First-principles data

compound & symmetry & theory & bulk modulus [GPa] \\
\hline
InAl$_2$BAs$_4$ & R3m, no. 160 & GGA-PBEsol & 73 \\
Nb$_2$WSi$_6$ & C222, no. 21 & GGA-PBEsol & 202 \\
ZrPd$_2$Zn$_2$ & P4/mbm, no. 127 & GGA-PBEsol & 153 \\
Ba4O3 & P-43m & MACE-MPA-0 (machine-learned potential) & 23 \\
Zr$_2$RhCo & Cmcm, no. 63 & r²SCAN & 163 \\
MgIn$_2$SnO$_6$ & R3, no. 146 & r²SCAN & 164 \\
NbV$_5$C$_4$ & P4/m, no. 83 & HSE & 310 \\
InAl3N2As2 & P3m1 & PET-OMat-S (machine-learned potential) & 89 \\
Zr$_6$N$_5$ & C2/m, no. 12 & GGA-PBEsol & 229 \\
K$_2$MgZrS$_4$ & P2/m, no. 10 & GGA-PBEsol & 50 \\
Mo$_3$S$_2$Se$_4$ & Cm, no. 8 & MACE-MPA-0+D3(BJ) (machine-learned potential) & 74 \\
CuAgTlAlS$_4$ & I$\bar{4}$, no. 82 & DFT-LDA & 76 \\